Calculated properties

## α-cristobalite SiO2(101), θ(F) = 4.9 nm⁻², ligand transfer F* + HCOOH → HCOO* + HF, which hands HCOO to a top Si atom (originally bonded to 3 O and 1 F), surface area of 1.63 nm² per cell
HSE06-D3(BJ)//r2SCAN+rVV10 results
remark: not checked against measurements
reactant adsorption energy before reaction (negative means binding): -0.40 eV
overall reaction energy, separated reactants to separated products: 0.51 eV
reaction energy from the separated reactants to the adsorbed products, before desorption: 0.10 eV
desorption energy of the gaseous reaction product: 0.41 eV

## diamond(100)-2×1 with two F per surface dimer, one on each atom, etch step H(g) → H (on its neighbour C), with the surface's C-C parted (the first reaction of H• near the C-C back bond of (*C)2(*CF)CF), surface area of 1.01 nm² per cell
r2SCAN+rVV10 results
remark: not checked against measurements
reactant adsorption energy before reaction (negative means binding): -0.04 eV
reaction energy relative to the separated reactants: 0.45 eV